Mg₃Cd₅Se₄Te₄ in #160 by MACE-MPA-0 (machine-learned potential) → modulus of rigidity (Hill average) 13.35 GPa, Young's modulus E in the Hill approximation 35.82 GPa, elastic stiffness c11 60.01 GPa, elastic stiffness c12 28.67 GPa, elastic stiffness c13 24.48 GPa, elastic stiffness c33 64.38 GPa
KBC in #187 by PET-OMAD-S (machine-learned potential) → modulus of rigidity (Hill average) 105.9 GPa, Young's modulus E in the Hill approximation 241.6 GPa, elastic stiffness c11 367.9 GPa, elastic stiffness c12 29.52 GPa, elastic stiffness c13 14.19 GPa, elastic stiffness c33 200.9 GPa
ZnCdMg₂Se₃S in #8 by PET-OMAD-S (machine-learned potential) → modulus of rigidity (Hill average) 16.64 GPa, Young's modulus E in the Hill approximation 45.18 GPa, frequency of the highest optical mode at Γ in the computed cell 324.8 cm⁻¹, energy of mixing ΔE_mix (reference states: Mg₂CdZnSe₄ and Mg₂CdZnS₄, both in space group I4̄2m) 3.380 meV per atom, Poisson's ratio (Voigt–Reuss–Hill average) 0.357, isotropic aggregate VP 4.245 km s⁻¹
AlGa₄BAs₆ in #156 by PBEsol → modulus of rigidity (Hill average) 44.65 GPa, Young's modulus E in the Hill approximation 111.9 GPa, elastic stiffness c11 136.3 GPa, elastic stiffness c12 46.66 GPa, elastic stiffness c13 37.56 GPa, elastic stiffness c33 164.1 GPa
Cd₃MgTeS₂Se in #6 by PET-MAD-S 1.6 (machine-learned potential) → modulus of rigidity (Hill average) 14.71 GPa, Young's modulus E in the Hill approximation 40.15 GPa, frequency of the highest optical mode at Γ in the computed cell 352.0 cm⁻¹, energy of mixing ΔE_mix (reference states: MgCd₃S₃Se and MgCd₃Te₃Se, both in space group Pm) 22.48 meV per atom, Poisson's ratio (Voigt–Reuss–Hill average) 0.365, isotropic aggregate VP 3.834 km s⁻¹
Mo₄S₇Se in #8 by PET-MAD-S 1.6+D3(BJ) (machine-learned potential) → modulus of rigidity (Hill average) 38.54 GPa, Young's modulus E in the Hill approximation 92.74 GPa, Poisson's ratio (Voigt–Reuss–Hill average) 0.203
ZrPSe in #71 by PET-OMat-S (machine-learned potential) → modulus of rigidity (Hill average) 59.23 GPa, Young's modulus E in the Hill approximation 148.4 GPa, Poisson's ratio (Voigt–Reuss–Hill average) 0.253, isotropic aggregate VP 5.592 km s⁻¹, speed of sound (shear waves, polycrystal) 3.217 km s⁻¹, Debye temperature from elastic constants 395.4 K
HfSi₂O₆ in #8 by MACE-MPA-0 (machine-learned potential) → modulus of rigidity (Hill average) 77.97 GPa, Young's modulus E in the Hill approximation 204.7 GPa, Poisson's ratio (Voigt–Reuss–Hill average) 0.313, isotropic aggregate VP 6.827 km s⁻¹, speed of sound (shear waves, polycrystal) 3.564 km s⁻¹, Debye temperature from elastic constants 552.1 K
NbNiSi in P-62m by MACE-MPA-0 (machine-learned potential) → modulus of rigidity (Hill average) 94.09 GPa, Young's modulus E in the Hill approximation 245.5 GPa, elastic stiffness c11 297.2 GPa, elastic stiffness c12 147.7 GPa, elastic stiffness c13 175.0 GPa, elastic stiffness c33 300.1 GPa
AgBaSi in #194 by PET-OMat-S (machine-learned potential) → modulus of rigidity (Hill average) 17.01 GPa, Young's modulus E in the Hill approximation 45.01 GPa, elastic stiffness c11 70.73 GPa, elastic stiffness c12 44.76 GPa, elastic stiffness c13 22.98 GPa, elastic stiffness c33 63.58 GPa
In2Al4AsPSb4 in Cm by PBEsol → modulus of rigidity (Hill average) 26.78 GPa, Young's modulus E in the Hill approximation 68.97 GPa, frequency of the highest optical mode at Γ in the computed cell 331.6 cm⁻¹, energy of mixing ΔE_mix (reference states: InAl₂PSb₂ and InAl₂AsSb₂, both in space group P3m1) -0.379 meV per atom, Poisson's ratio (Voigt–Reuss–Hill average) 0.288, Vickers hardness (empirical model) 4.044 GPa
RhNaTe₂ in #160 by PBEsol → modulus of rigidity (Hill average) 16.52 GPa, Young's modulus E in the Hill approximation 44.24 GPa, elastic stiffness c11 99.13 GPa, elastic stiffness c12 35.89 GPa, elastic stiffness c13 28.90 GPa, elastic stiffness c33 51.05 GPa